Q: What does rev-vdW-DF2 give for W(NtBu)2(NMe2)2 adsorbed on bare Cu(111) (intact molecule, surface coverage 0.67 nm^-2)?
A: The shortest bond from adsorbate N to surface Cu is 2.15 Å.